crystal & case & functional & remark & transition level above valence band of InP (+2/+1) [eV] & transition level above valence band of InP (+2/0) [eV] \\
\hline
vacant oxygen site near the boundary between the Al$_2$O$_3$ overlayer and indium-terminated InP(001) & 5.8 Å into the amorphous Al2O3 from interface 1, the upper cation-terminated (001) face of InP against Al2O3, at a site bonded to 3 Al & TASK & one site in one model; one charge is only metastable; a nearby site is lower; a lower state of another sort isn't counted; not converged with the cell's size; a lower structure may be missing; the same calculation in HSE06 missed its lab check & 2.72 & 2.20 \\